| compound | system | method | remark | result |
|---|---|---|---|---|
| Al atom occupying an Ta site in amorphous Ta<sub>50</sub>Si<sub>20</sub>N<sub>30</sub> | mean of the per-site values | r2SCAN meta-GGA | a learned potential made the glass | atoms-in-molecules (AIM) charge on Al 1.77 e; QTAIM atomic volume of Al 7.4 Å³; magnetic moment of the aluminum atom, m(Al) 0.0 μB; shortest interatomic distance from Al 1.96 Å |
| the reaction SiCl2N(C(CH3)(NCH3))(CH3)* → Me-amd* + SiCl2* on Ni/Si-terminated NiSi(010) (axes b < a < c) | Me-amd: N,N'-dimethylacetamidinate | harmonic transition-state theory on optB88-vdW//rev-vdW-DF2 | the same calculation in rev-vdW-DF2 missed its lab check on barriers | log10 k<sub>fwd</sub> (s⁻¹) at 200 °C 9.1; log10 k<sub>fwd</sub> (s⁻¹) at 300 °C 9.9; log10 k<sub>fwd</sub> (s⁻¹) at 400 °C 10.5; lg(k<sub>rev</sub>/s⁻¹) at 300 °C, site-normalised, unit coverages 4.1 |